DFT results

When K2 Pd1 Se10 [Pbam, orthorhombic] (at the r2SCAN+rVV10 geometry) is calculated with HSE06 with spin-orbit coupling, the calculated direct gap Eg^dir is 1.61 eV.

When rhombohedral silver tantalate [R3c, rhombohedral] (at the r²SCAN equilibrium geometry) is calculated with an optimally tuned hybrid with spin-orbit coupling, the calculated direct gap Eg^dir is 4.66 eV.

We ran rev-vdW-DF2 on praseodymium orthoaluminate (PrAlO3) [R-3c, rhombohedral] (remark: 4f levels left out) and found that its calculated direct gap Eg^dir is 4.12 eV.

When NaCl-type ytterbium monotelluride is calculated with r2SCAN0, the calculated direct gap Eg^dir is 2.55 eV.